DFT results

At the DFT-LDA level, Mg,O-codoped wurtzite Al0.67Sc0.33N with 8.33% of the cation sites occupied by Mg and 8.33% of the anion sites by O (0 GPa, Al28Sc16Mg4N44O4 quasirandom supercell, single configuration, one polar domain) (remark: not checked against measurements) shows an elastic constant C11 of 292 GPa, an elastic constant C12 of 160 GPa, an elastic constant C13 of 139 GPa, an elastic constant C33 of 160 GPa and an elastic constant C44 of 104 GPa.
According to r2SCAN+rVV10, wurtzite GaN with Ca on 8.33% of the cation sites and Sn on 8.33% of the cation sites (stress-free, one quasi-random Ga40Ca4Sn4N48 cell, single domain) (remark: not checked against measurements) has an elastic constant C11 of 307 GPa, an elastic constant C12 of 127 GPa, an elastic constant C13 of 103 GPa, an elastic constant C33 of 318 GPa and an elastic constant C44 of 80 GPa.
According to r2SCAN meta-GGA, wurtzite GaN with Li on 2.08% of the cation sites and Hf on 4.17% of the cation sites (stress-free, one quasi-random Ga45Hf2LiN48 cell, single domain) (remark: not checked against measurements) has an elastic constant C11 of 340 GPa, an elastic constant C12 of 130 GPa, an elastic constant C13 of 99 GPa, an elastic constant C33 of 361 GPa and an elastic constant C44 of 92 GPa.
At the DFT-LDA level, polar orthorhombic (Pca21) HfO2 with Lu on 6.25% of the cation sites and Ta on 6.25% of the cation sites (cell and ions relaxed to zero stress, single Hf28Lu2Ta2O64 SQS cell, single-domain state, 1 along the long axis, 3 along P measured from the fluorite phase) (remark: not checked against measurements) shows an elastic constant C11 of 423 GPa, an elastic constant C22 of 413 GPa, an elastic constant C33 of 396 GPa, an elastic constant C23 of 139 GPa, an elastic constant C13 of 134 GPa and an elastic constant C12 of 170 GPa.
According to HSE06 hybrid DFT, orthorhombic Pca2_1 Hf0.5Zr0.5O2 with Gd and Ge on 12.5% and 6.25% of the cation sites and compensating V_O on 3.12% of the O sites (cell and ions relaxed to zero stress, single Hf13Zr13Gd4Ge2O62 SQS cell, single-domain state, 1 along the long axis, 3 along P measured from the fluorite phase) (remark: not checked against measurements) has an elastic constant C11 of 307 GPa, an elastic constant C22 of 363 GPa, an elastic constant C33 of 360 GPa, an elastic constant C23 of 122 GPa, an elastic constant C13 of 98 GPa and an elastic constant C12 of 125 GPa.
At the HSE06 hybrid DFT level, polar o-ZrO2 with 9.38% of the cations replaced by Ba and 4.69% of the O sites left vacant as compensation (cell and ions relaxed to zero stress, single Zr29Ba3O61 SQS cell, single-domain state, 1 along the long axis, 3 along P measured from the fluorite phase) (remark: not checked against measurements; the polar phase is strongly distorted) shows an elastic constant C11 of 255 GPa, an elastic constant C22 of 312 GPa, an elastic constant C33 of 326 GPa, an elastic constant C23 of 108 GPa, an elastic constant C13 of 84 GPa and an elastic constant C12 of 98 GPa.
According to r2SCAN+rVV10, polar orthorhombic (Pca21) HfO2 with Ca on 3.12% of the cation sites and compensating vacancies on 1.56% of the O sites ((001) film at -3% biaxial strain, one quasi-random Hf31CaO63 cell, single domain, axis 1 the long one and 3 along the polarization as counted from fluorite) (remark: not checked against measurements) has an elastic constant C11 of 482 GPa, an elastic constant C22 of 403 GPa, an elastic constant C33 of 443 GPa, an elastic constant C23 of 163 GPa, an elastic constant C13 of 157 GPa and an elastic constant C12 of 225 GPa.
At the r2SCAN+rVV10 level, orthorhombic Pca2_1 Hf0.5Zr0.5O2 with Al and Y on 3.12% and 3.12% of the cation sites and compensating V_O on 1.56% of the O sites (cell and ions relaxed to zero stress, single Hf15Zr15AlYO63 SQS cell, single-domain state, 1 along the long axis, 3 along P measured from the fluorite phase) (remark: not checked against measurements) shows an elastic constant C11 of 350 GPa, an elastic constant C22 of 389 GPa, an elastic constant C33 of 387 GPa, an elastic constant C23 of 129 GPa, an elastic constant C13 of 106 GPa and an elastic constant C12 of 138 GPa.
At the DFT (PBEsol) level, polar o-HfO2 with 18.8% of the cations replaced by Al and 4.69% of the O sites left vacant as compensation (cell and ions relaxed to zero stress, single Hf26Al6O61 SQS cell, single-domain state, 1 along the long axis, 3 along P measured from the fluorite phase) (remark: not checked against measurements; the polar phase is strongly distorted) shows an elastic constant C11 of 256 GPa, an elastic constant C22 of 353 GPa, an elastic constant C33 of 327 GPa, an elastic constant C23 of 119 GPa, an elastic constant C13 of 64 GPa and an elastic constant C12 of 106 GPa.
At the DFT-LDA level, polar o-Hf0.5Zr0.5O2 with 6.25% of the cations replaced by Ga and 1.56% of the O sites left vacant as compensation ((111)-oriented film, ε = +2% (biaxial), one Hf15Zr15Ga2O63 special quasirandom structure, monodomain, x1 along the long cell axis, x3 along P referenced to fluorite) (remark: not checked against measurements) shows an elastic constant C11 of 317 GPa, an elastic constant C22 of 370 GPa, an elastic constant C33 of 382 GPa, an elastic constant C23 of 125 GPa, an elastic constant C13 of 97 GPa and an elastic constant C12 of 119 GPa.
At the DFT (PBEsol) level, wurtzite ZnO (stress-free, single domain) shows an elastic constant C11 of 203 GPa, an elastic constant C12 of 124 GPa, an elastic constant C13 of 110 GPa, an elastic constant C33 of 217 GPa and an elastic constant C44 of 36 GPa.
At the HSE06 hybrid DFT level, wurtzite GaN containing 4.17 at.% yttrium relative to total cations (0 GPa, Ga46Y2N48 quasirandom supercell, single configuration, one polar domain) (remark: not checked against measurements) shows an elastic constant C11 of 346 GPa, an elastic constant C12 of 132 GPa, an elastic constant C13 of 103 GPa, an elastic constant C33 of 366 GPa and an elastic constant C44 of 94 GPa.